DFT results

## K2NaFeO3 in Cmme, F substituting for O (next to 1 Fe), 1 in 12
HSE06 results
lattice constant a: 6.253 Å
lattice constant b: 11.14 Å
lattice constant c: 6.731 Å
mean distance from the doped site to its nearest neighbour: 2.258 Å
change in volume per atom: 2.415 %